Computed values

tetragonal Hg8Cd23ReTe32 (mercury cadmium rhenium telluride) (P-42m) by r2SCAN+rVV10 → magnetic moment 0.00 μB/atom
monoclinic Ca3Ga2O6 (calcium gallium oxide) (P21/c) by DFT (PBEsol) → mass per unit volume 3.58 g/cm3, energy relative to competing phases 62 meV atom⁻¹